DFT results

KV5S8 (space group C2/m); HSE06 (remark: doubtful); largest spin moment on one atom: 1.744 μB
PtNiS4 (space group P2/m); HSE06+D3(BJ); calculated band gap: 0.0 eV